formula; space group; case; method; remark; result
CN2Zr8; C2/m; (001) facet, 4.9 Å film; vdW-DF2; -; density of states within about 0.2 eV of the Fermi level 1.073 states/eV per atom
Ge5Sn; Cm; neutral antisite tin on the germanium sublattice (Sn(Ge)) (site 10 of 10), 36-atom cell; DFT-r2SCAN; -; "mean outward shift of the defect site's first shell of neighbours 0.131 Å; largest shift of a host atom 0.149 Å"
Cl2Li5PS4; Amm2; sulfur-site bismuth (Bi(S)) (4-fold site), 25% Bi; DFT-PBEsol; doubtful; "net spin moment of the cell 0.327 μB; largest spin moment on one atom 0.081 μB"
AlHf9In2; P4/mmm; neutral vacant indium site (Va(In)), 24-atom cell, from the pure elements; DFT-PBEsol; -; defect formation energy 3.56 eV